DFT results

At the PET-OMAD-S (machine-learned potential) level, monoclinic LiIn2Te3I (Cm) (remark: without LO-TO splitting) shows a top optical phonon of 330 cm-1.
At the SevenNet-l3i5 (machine-learned potential) level, MgSc3Se (Cmcm) (remark: doubtful: it relaxed to a cell whose proportions differ from the given one's by over 8%; without LO-TO splitting) shows a top optical phonon of 275 cm-1.
At the MACE-MPA-0 (machine-learned potential) level, Eu4Sn3S2Te5 (Cm) (remark: without LO-TO splitting) shows a top optical phonon of 187 cm-1.
According to PET-OMat-S+D3(BJ) (machine-learned potential), C4H3BrN2 (P21/c) (at 6 GPa) (remark: doubtful: the cell isn't fully relaxed; without LO-TO splitting) has a top optical phonon of 3180 cm-1.
At the PET-OMat-S (machine-learned potential) level, trigonal CaSmPd2As2 (P-3m1) (remark: without LO-TO splitting) shows a top optical phonon of 222 cm-1.
At the DFT (PBEsol) level, orthorhombic Sr4Al5Si (Amm2) (remark: without LO-TO splitting) shows a top optical phonon of 370 cm-1.
At the hybrid DFT (HSE06) level, Cu4NiSn (C2) (remark: without LO-TO splitting) shows a top optical phonon of 236 cm-1.
According to DFT (r2SCAN), orthorhombic CrMnIrNi (Pmmm) (remark: not the ground state; doubtful; without LO-TO splitting) has a top optical phonon of 267 cm-1.